First-principles data

SrGe3Br5 in No. 164
functional: HSE06
computed energy band gap: 0.4 eV

lead palladium oxide (PbPd2O6) in No. 148
functional: r2SCAN+rVV10
net magnetization: 0.0 Bohr magnetons per atom